Within PBEsol+DMFT, the (110) surface of TiAu3Zn2 (P4/mmm) (4.3 Å film) is found to have a largest local d moment surviving at long times in the paramagnet of 1.012 Bohr magnetons, a largest instantaneous d-electron local moment of 1.886 Bohr magnetons and a quasi-particle mass in units of the bare band mass of 1.764.

La2Ru2GeSi (P4mm) was studied in PBEsol+DMFT, where its largest local d moment surviving at long times in the paramagnet equals 0.066 Bohr magnetons, its largest instantaneous d-electron local moment equals 1.464 Bohr magnetons and its quasi-particle mass in units of the bare band mass equals 1.046.

Within PBEsol+DMFT, a two-dimensional (2D) nanosheet of molybdenum vanadium platinum selenide (MoVPt2Se8) (P2) (2-layer slab) is found to have a largest local d moment surviving at long times in the paramagnet of 0.468 Bohr magnetons, a largest instantaneous d-electron local moment of 1.809 Bohr magnetons and a quasi-particle mass in units of the bare band mass of 1.535.

Within PBEsol+DMFT, tungsten ruthenium nickel silicide (WRuNiSi3) (R3m) is found to have a largest local d moment surviving at long times in the paramagnet of 0.039 Bohr magnetons and a largest instantaneous d-electron local moment of 1.390 Bohr magnetons.